When gaseous Si(NsBu2) (name: (di-sec-butylamido)silicon) is calculated with binary-encounter-Bethe (BEB) theory on G0W0 levels//ωB97X-D3(BJ) (remark: not checked against measurements), the total cross section for ionization by electron impact at 8 eV is 0.523 Å², the total cross section for ionization by electron impact at 10 eV is 1.25 Å², the total cross section for ionization by electron impact at 12 eV is 2.32 Å², the total cross section for ionization by electron impact at 15 eV is 5.46 Å², the total cross section for ionization by electron impact at 20 eV is 12.2 Å² and the total cross section for ionization by electron impact at 30 eV is 21.6 Å².
We ran r²SCAN+rVV10 on the reaction Si-H + NH3 → Si-NH2 + H2 of one molecule with one Si-H bond in a-Si:H with C_H = 10 at.% (simulation cell: H<sub>12</sub>Si<sub>108</sub>) (at one 1.5 Å bond picked for a low transition state, with the attacked Si bonded to H at 1.50, Si at 2.35, Si at 2.36 and Si at 2.38 Å, and the leaving H to 1 Si, in the product) (remark: a learned potential made the glass) and found that its interatomic distance from the attacked Si center to the N of the reacting molecule is 1.73 Å.
When a C atom (bonded to H, 2 C and Zr; one of 5 alike) of intact adsorbed ZrCp(NMe2)3 on bare Ge(100), with buckled dimers (p(2×2)) (coverage 0.78 per nm²) is calculated with PBEsol ΔSCF on r²SCAN+rVV10 geometries (remark: not checked against measurements; less sure, as electrons probably drifted into a level that the hole pulls down), the C 1s CLS vs. gaseous ZrCp(NMe2)3 (C bonded to H, 2 C and Zr) is 0.90 eV.
When bond cleavage in N<sub>2</sub>O* yielding N<sub>2</sub>* and O* on the (111) facet of Ir after preadsorption of 1.9 C5H4Et per nm² (A = 1.61 nm²) is calculated with rev-vdW-DF2 (remark: not checked against measurements), the ΔE<sub>rxn</sub> (species adsorbed separately) is -1.94 eV.
We ran r²SCAN+rVV10 on the etch step (*O)Si(OH)3 + H2O(g) + H2O(g) → *OH + H2O(g) + Si(OH)4(g) (H2O breaking the last Si-O back bond, with a second H2O as the proton's relay; once the site has reacted with 2 H2O) on amorphous Si2N2O with 1.7 NH2, 3.4 OH and 3.4 NH per nm² (at the Si that starts bonded to O at 1.62, O at 1.62, O at 1.63 and O at 1.63 Å, whose 1.62 Å bond breaks, 1.18 nm² cell) (remark: one patch of a glass that a learned potential made; one site of one small amorphous model; the surface is metastable, as it has a lower form) and found that its ΔZPE‡ (relative to the adsorbed state) is -0.02 eV, its ΔZPE (separated reactants → TS) is 0.19 eV and its ZPVE correction to ΔE<sub>coads</sub> of the two molecules in the pre-reaction state is 0.21 eV.
When bulk layered hexagonal (P63/mmc) ZnO is calculated with r²SCAN on r²SCAN+rVV10 geometries (remark: not checked against measurements), the ΔE vs. bulk WZ (P63mc) is 118.4 meV per cation.
We ran r²SCAN on r²SCAN+rVV10 geometries on the reaction As-As + HCl → As-Cl + H-As of one molecule with one As-As bond in amorphous As2Se3 (mean over 3 typical bonds) (remark: barely checked against measurements; a learned potential made the glass; probably about 0.2 eV too low, to judge by coupled cluster on molecules; many such bonds gave no path; at some sites the attacked bond doesn't fully break) and found that its transition state energy E<sub>TS</sub> (referenced to the free gas and pristine glass) is 1.52 eV and its activation energy relative to the molecule's lowest-energy state next to the bond is 1.33 eV.
When the reaction ZnEt2 → ZnEt* + Et* (dissociative adsorption) on bare Cu(110) (1.08 nm² cell) is calculated with r²SCAN+rVV10 (remark: not checked against measurements), the binding energy before reaction (negative if bound) is -2.02 eV, the reaction energy relative to the separated reactants is -2.14 eV and the reaction energy at the most stable site found, from separated reactants to product is -2.23 eV.
We ran DFT (PBEsol) on randomly distributed Ar_Rh substitutional defects in cubic Rh (space group Fm-3m) (concentration of 2.9 per 100 host sites) and found that its d<sub>min</sub>(Ar–Ar) is 2.60 Å, its closest Ar···Rh contact is 2.65 Å and its d<sub>min</sub>(Rh–Rh) is 2.53 Å.
When gaseous AlH3(NMe3) (name: trihydrido(trimethylamine)aluminium) is calculated with binary-encounter-Bethe (BEB) theory on G0W0 levels//ωB97X-D3(BJ) (remark: not checked against measurements), the total cross section for ionization by electron impact at 12 eV is 0.848 Å², the total cross section for ionization by electron impact at 15 eV is 2.51 Å², the total cross section for ionization by electron impact at 20 eV is 6.13 Å², the total cross section for ionization by electron impact at 30 eV is 11.2 Å², the total cross section for ionization by electron impact at 50 eV is 15.0 Å² and the total cross section for ionization by electron impact at 70 eV is 15.5 Å².
We ran LAK on r²SCAN geometries on an O atom (bonded to 3 Ga; 3.56 Å from the defect) at an O vacancy holding one H (charge +1; as H on metal; the missing O was bonded to 3 Ga; nearest metals Ga at 1.9 Å, Ga at 2.0 Å, Ga at 2.3 Å, Ga at 3.4 Å and Ga at 3.4 Å) in gallium zinc oxide (amorphous, 5 Ga per 1 Zn) (remark: such values missed their lab check; a learned potential made the glass) and found that its C_Q (e²qQ/h) of ¹⁷O is 2.91 MHz.
When a Ga atom (bonded to 4 O at 1.84 to 1.97 Å; 2.0 Å from the defect's centre; 2.4 Å into the amorphous InGaZnO4 from the interface) at an O vacancy (charge +2; 2.2 Å into the amorphous InGaZnO4 from the interface) in a stack of amorphous InGaZnO<sub>4</sub> capped with amorphous SiO<sub>2</sub> is calculated with hybrid DFT (HSE06) (remark: one small model of the interface; includes a wider rearrangement of the stack; an unsure alignment; the defect has rebonded away from its first site), the Ga IAO charge (ground state) is 1.01 e.